the reaction CH3CH(CH3)OH* → CH3CH(CH3)O* + H* on Ir(111) precovered with 1.9 (MeCp) per nm², 1.61 nm² cell by rev-vdW-DF2 (remark: this method missed its lab check on clean surfaces' barriers; any barrier to entering the layer is left out) → transition-state energy referenced to the vapour-phase reactant -0.05 eV
NH<sub>3</sub>* → NH<sub>2</sub>* + H* on Ru(0001) at a MeCp precoverage of 1.9 nm⁻², 1.59 nm² cell by r2SCAN+rVV10//rev-vdW-DF2 (remark: the same calculation in rev-vdW-DF2 missed its lab check on clean surfaces' barriers; any barrier to entering the layer is left out) → transition-state energy referenced to the vapour-phase reactant 0.16 eV
H<sub>2</sub>O<sub>2</sub>* → 2 OH* on Cl-precovered Mo(110) (8.9 Cl/nm²), 1.12 nm² cell by RPBE//rev-vdW-DF2 (remark: the barrier may be too high, as the path starts above the reactants' lowest state; the layer rearranges into a higher form than its reference, and a lower one may exist; the saddle is mainly another motion than the bond's breaking) → transition-state energy referenced to the vapour-phase reactant 1.47 eV